With r2SCAN meta-GGA, we obtain for the N_{O}-In_{Hf} associate in monoclinic HfO2 (most stable geometry for each charge state) (remark: the supercell may bias an open shell's anisotropy; not checked against measurements) a biaxial strain coefficient of the formation energy ((001) plane, tensile strain positive) in charge state +1, Fermi energy at the valence-band maximum of -95 meV/% and a dE_f/dε (uniaxial stress ∥ [100], tensile ε > 0, q = +1, EF = E_VBM) of -39 meV/%.

With PBEsol ΔSCF on r²SCAN+rVV10 geometries, we obtain for an O atom (in C12H28HfO4; bonded to C and Hf; O-C 1.41 Å, O-Hf 1.94 Å) of reacted Hf(OiPr)4 (split into C9H21HfO3 (on O) and C3H7O (on Si)) on amorphous SiO2 surface with OH at an areal density of 4.1 nm⁻² (surface concentration Γ = 0.34 nm⁻²) (remark: its lab check passed, but had no case like this; one small patch, and a learned potential made the glass; the surface is metastable, as it has a lower form; other products may be lower) an O 1s core ionization energy (relative to the vacuum level of the surface with no adsorbate, calibrated using one experimental peak) of 535.83 eV and an O 1s chemical shift referenced to the substrate's own O 1s line of -2.33 eV.